Computed values

AM05 run on In2Ga6P6AsSb (Cm) finished: energy of mixing from In8P6AsSb and Ga8P6AsSb in the Cm structure = 20.75 meV/atom